HfRuCoAl in Imm2; vdW-DF3-opt1; density of states within about 0.4 eV of the Fermi energy 0.234 states/eV per atom
tetragonal Ir5CoAl4 in P4/mmm, (1 1 0) facet, film 8.4 angstroms in thickness; HSE06; total magnetic moment per atom 0.33 Bohr magnetons per atom
Sn2PtS6 in C2/m; r2SCAN+D3(BJ); reciprocal of the direction-averaged inverse hole effective mass 0.842 mₑ
monoclinic Mg2La3In in C2/m, Sn_In, 1 out of 4; PBEsol; substitutional energy -0.64 eV
trigonal Pd13Al9 in P-3m1, Au_Pd (site 1 of 4), 1 out of 26; r2SCAN+rVV10; substitutional energy 0.37 eV
Hf4PtS10 in C2/m, sheet, 2 layers; rVV10; calculated electronic band gap 1.15 eV
tetragonal Mg4Sc3TiRh4Pt4 in P-42m; HSE06 (remark: doubtful: the cell and its end members may not have kept one structure); enthalpy of mixing ΔH_mix from the P-42m end members MgScRhPt and MgTiRhPt -3.772 meV/atom
monoclinic Ba2LaNbO6 in C2/m, Eu_La, 1 out of 4; PBEsol; cell length a 10.40 Å; lattice constant b 6.020 Å; cell length c 6.107 Å; average nearest-neighbor distance at the 6-coordinate dopant site 2.306 Å; lattice volume change on a per-atom basis -1.044 %
tetragonal Co6Pd in I4/mmm; PET-OMat-S (machine-learned potential); average volume per atom 11.6 Å³ per atom
monoclinic TaWReS6 in Cm; LDA; reciprocal of the direction-averaged inverse hole effective mass 0.777 mₑ
hexagonal La2PdAgGe2 in P-6m2, (11-20) facet, film 6.6 angstroms in thickness; r2SCAN; E_vac − EF 3.77 eV
trigonal NbW3S3Se5 in P3m1, V_S^0 (site 1 of 3), 36 atoms per supercell; HSE06; density of states within about 0.4 eV of the Fermi energy 0.235 states/eV per atom
monoclinic Sn2Ge3Te5 in Cm, (0 1 0) facet, film 8.5 angstroms in thickness; r2SCAN; calculated electronic band gap 0.65 eV
monoclinic BePbZn6S8 in Cm, Be_Zn^0 (site 3 of 6), 32 atoms per supercell; HSE06; calculated largest energy gap near the Fermi level 1.524 eV; calculated highest occupied to lowest unoccupied eigenvalue gap 1.524 eV
tetragonal Pt3Al in P4/mbm, In_Al, 1 out of 8; r2SCAN; substitutional energy 1.54 eV
trigonal HfWSi2C4 in P3m1, (11-20) facet, film 6.4 angstroms in thickness; PBEsol; E_vac − EF 4.08 eV
monoclinic ZrVS4 in Pc, (0 1 0) facet, film 18.1 angstroms in thickness; PBEsol+DMFT; max. long-lived d moment (PM state) 1.913 Bohr magnetons; instantaneous d-shell moment (maximum over sites) 2.362 Bohr magnetons
monoclinic In6P4AsSb in C2, V_P^0 (site 4 of 4), 36 atoms per supercell; r2SCAN; avg. 1NN radial relaxation around the defect (+ outward, − inward) -0.166 Å; maximum host-atom displacement Δr_max 0.513 Å
tetragonal Au4Cu4Sn in I4/m, (0 0 1) facet, film 4.3 angstroms in thickness; vdW-DF2 (remark: doubtful); density of states within about 0.2 eV of the Fermi energy 0.397 states/eV per atom
monoclinic Sn2Nb2O7 in C2/m, Ga_Sn, 12.5% Ga-doped; r2SCAN (remark: doubtful: it relaxed to a cell whose proportions differ from the given one's by over 8%); cell spin magnetic moment 1 Bohr magnetons; maximum local spin moment 0.196 Bohr magnetons
tetragonal BaCrS2 in P4/nmm, (1 0 0) facet, film 4.5 angstroms in thickness; PBEsol; density of states within about 0.2 eV of the Fermi energy 0.454 states/eV per atom; electron spin polarization in an energy window around EF 100 %; maximum local spin moment 3.289 Bohr magnetons
trigonal Ga3AlP2Sb2 in P3m1, (11-20) facet, film 6.1 angstroms in thickness; HSE06 (remark: doubtful: it includes the strain energy of another functional's geometry); E_surf 0.52 J/m²
tetragonal Ca2CuFeO3S in P4/nmm, (1 0 0) facet, film 5.6 angstroms in thickness; HISS; maximum local spin moment 3.987 Bohr magnetons
trigonal Pb6STe5 in P-3m1, (10-10) facet, film 11.7 angstroms in thickness; r2SCAN; E_surf 0.36 J/m²
monoclinic La3Pt4Zn4 in C2/m, Cd_Zn, 1 out of 12; r2SCAN; substitutional energy 0.34 eV
cubic PtGe2 (platinum digermanide) in Fm-3m, (1 1 0) facet, film 10.6 angstroms in thickness; r2SCAN+SOC; E_surf 0.79 J/m²
Mg2SiO4 in Cmc21; DD-r2SCANH; calculated largest energy gap near the Fermi level 8.727 eV; calculated highest occupied to lowest unoccupied eigenvalue gap 8.727 eV [lab value: Mg2SiO4 (forsterite, Pnma): band gap 8.7 eV (300 K, normal-incidence specular reflectance)]
tetragonal V4Al5 in I4/mmm, W_V, 1 out of 12; r2SCAN; cell length a 8.493 Å; cell length c 3.568 Å; average nearest-neighbor distance at the 12-coordinate dopant site 2.745 Å; lattice volume change on a per-atom basis 0.531 %
infinite-layer SrCuO2, Ge_Cu, 1 out of 8; vdW-DF3-opt1 (remark: doubtful: it includes the strain energy of another functional's geometry); substitutional energy -1.37 eV
MgLa2Zn in Fm-3m, (110) surface, 5.4 Å film; r2SCAN; E_surf 0.83 J/m²
monoclinic In7GaAs6Sb2 in Pm, O_i^0, relative to the pure elements, supercell of 32 atoms; r2SCAN+D3(BJ); E_f -1.22 eV
HfFe2Ge in Fm-3m, neutral Ge vacancy, 32-atom cell; PBEsol+DMFT; max. long-lived d moment (PM state) 1.299 Bohr magnetons; instantaneous d-shell moment (maximum over sites) 2.171 Bohr magnetons